tetragonal Na2MgSnSe4 [I-4], (1 0 0) surface, slab thickness = 13.8 Å | mTASK | electron affinity χ 3.31 eV
SrRhO6At [P312] | HSE03 | calculated bandgap energy 1.65 eV
trigonal TaSn2S2Se4 [P3m1], neutral vacancy on the Se sublattice (VSe) (site 2 of 4), 36-atom cell, chemical potentials of the pure elements | HSE06+D3(BJ) (remark: doubtful: it includes the strain energy of another functional's geometry) | defect formation enthalpy ΔHf 1.91 eV
Mo3Te4 [R-3], Bi substituting for Mo, 1 in 12 | r2SCAN+rVV10 | ΔE_sub 2.73 eV
PbBi2S4 [R-3m], sheet, 1 layer | r2SCAN+rVV10 | ionization potential 6.58 eV
monoclinic InGa4AlSb6 [Cm] | PET-MAD-S 1.6 (machine-learned potential) | polycrystalline shear modulus in the Voigt-Reuss-Hill approximation 27.79 GPa | Young's modulus E in the Hill approximation 69.85 GPa | νH 0.257 | hardness (Vickers, empirical estimate) 4.196 GPa | polycrystalline P-wave velocity 3.997 km/s | transverse sound velocity vt of the polycrystalline aggregate 2.286 km/s
trigonal ScPd2In2 [P-3m1], (0001) surface, slab thickness = 10.9 Å | BEEF-vdW | work function φ 4.16 eV
tetragonal Zr2FeIn [P4/mmm] | MACE-MPA-0 (machine-learned potential) | frequency of the lowest Γ-point optical mode (negative values denote imaginary frequencies) 59.58 cm⁻¹
VPd3, (111) film, about 11 Å thick, with Pt for the outermost Pd | DFT (r2SCAN) | calculated bandgap energy 0.00 eV
orthorhombic Ru3Ir [Pmmn] | DFT (r2SCAN) | volume per atom 13.7 Å3/atom
orthorhombic Ga8P3As3Sb2 [Amm2], neutral vacancy on the Ga sublattice (VGa) (next to 4 P), supercell size: 32 atoms | DFT (r2SCAN) | mean outward NN displacement Δr around the defect -0.050 angstrom | maximum host-atom displacement Δr_max 0.158 angstrom
monoclinic ScAlNb2O8 [Cm], neutral Al-on-Nb antisite (AlNb) (5-fold site), supercell size: 36 atoms | DFT (LDA) | total spin moment per cell 2.002 μ_B | largest atomic spin magnetic moment 0.595 μ_B
MgSiSbAs [I212121] | mBEEF | volume per atom 26.5 Å3/atom
rhombohedral ordered Cd0.6Hg0.4Se [R3m], Cu atom occupying a Cd lattice site (CuCd) (site 3 of 3), 8.33% Cu doping | DFT (r2SCAN) | calculated highest occupied to lowest unoccupied eigenvalue gap 0.000 eV
monoclinic La3Al4Ge2 [C2/m], (0 1 0) surface, slab thickness = 8.6 Å | v2-sregTM | DOS within ~0.2 eV of EF 0.592 states/eV per atom
orthorhombic SrCuSn2 [Cmcm], (0 0 1) surface, slab thickness = 9.0 Å | SOGGA | work function φ 3.90 eV
monoclinic Pb6S2SeTe3 [C2/m], (0 1 0) surface, slab thickness = 13.2 Å | hybrid DFT (HSE06) | electron affinity χ 3.48 eV
monoclinic AsPN2F4 [Cm] | rVV10 | polycrystalline shear modulus in the Voigt-Reuss-Hill approximation 7.25 GPa | Young's modulus E in the Hill approximation 19.10 GPa | frequency of the highest optical mode at Γ in the computed cell 1130 cm⁻¹ | formation energy referenced to the Cmc21 phases of PNF2 and AsNF2 10.97 meV atom⁻¹ | νH 0.317
rhombohedral TiAu3Zn3 [R-3] | DFT (r2SCAN) | DOS within ~0.4 eV of EF 0.385 states/eV per atom | spin polarization near the Fermi level 22.10 % | largest atomic spin magnetic moment 0.885 μ_B
ScNi4Pt [Cmmm] | MACE-MPA-0 (machine-learned potential) | incompressibility 166 GPa
Ta6Te3S [Amm2] | r2SCAN+D3(BJ) | DOS within ~0.4 eV of EF 0.561 states/eV per atom | formation energy referenced to the I4/mmm phases of Ta3Te2 and Ta3S2 11.43 meV atom⁻¹
tetragonal CaMg4Ag2 [P4_2/mnm], (0 0 1) surface, slab thickness = 9.1 Å | hybrid DFT (HSE06) (remark: doubtful: it includes the strain energy of another functional's geometry) | surface energy σ 0.79 J/m2
Zn12Sb5As3O24 [P1] | DFT (PBEsol) | incompressibility 22 GPa
triclinic ZrSn3SSe7 [P1], neutral S-on-Se antisite (SSe) (site 1 of 7), 24-atom cell, chemical potentials of the pure elements | N12 (remark: doubtful: it includes the strain energy of another functional's geometry) | defect formation enthalpy ΔHf -0.18 eV